DFT results

crystal & system & method & change in the cell's outward dipole (after the step, with any gaseous product gone, from the surface before the step) [e Å] \\
\hline
Cl/Si(100)-(2×1) with Cl-Si-Si-Cl dimers & etch step (*Ge)2(*GeCl)SiCl + Cl2(g) → (*Ge)(*GeCl)SiCl2 + *GeCl (Cl2 breaking the Si-Ge back bond; Ge in place of three of the site's Si neighbours), in-plane cell area of 1.18 nm² & r²SCAN+rVV10 & 0.00 \\